DFT-r2SCAN run on Pd₆Zn₅ (I4/mmm), spin-orbit: if heavy finished: r2SCAN resistivity of a square wire of width 8 nm at 300 K, including any spin-orbit correction = 16.3 μΩ·cm
DFT-r2SCAN run on Mo₃GeSi₅ (Fmm2), spin-orbit: if heavy finished: r2SCAN resistivity of a square wire of width 8 nm at 300 K, including any spin-orbit correction = 28.9 μΩ·cm
DFT-r2SCAN run on TiMo₂ZnC₂ (P6₃/mmc), spin-orbit: if heavy finished: r2SCAN resistivity of a square wire of width 8 nm at 300 K, including any spin-orbit correction = 57.9 μΩ·cm
DFT-r2SCAN run on Na₄ScAs (P4/nmm), spin-orbit: if heavy finished: r2SCAN resistivity of a square wire of width 8 nm at 300 K, including any spin-orbit correction = 24.7 μΩ·cm